DFT results

crystal & theory & total dipole moment [D] & highest occupied molecular orbital eigenvalue, ε_HOMO [eV] & calculated energy difference between the LUMO and the HOMO [eV] & zero-point energy (ZPE) [kJ mol⁻¹] & absolute entropy at 298 K (standard state) [J/(mol K)] & harmonic wavenumber of the strongest infrared band [cm-1] \\
\hline
gaseous Ga(CH2SiMe3)Cl2 & PBE0-D3(BJ) & 3.52 & -8.29 & 7.17 & 368.4 & 503 & 868 \\